Simulation summary

| Formula | Space group | Functional | Calculated band gap [eV] | measured |
|---|---|---|---|---|
| low quartz (silica) | - | DD-r2SCANH | 10.52 | band gap = 9.0 eV (quartz, approximate) |
| BPSe₂S₂ | P-4, no. 81 | GW (G₀W₀@r2SCAN) | 2.96 | - |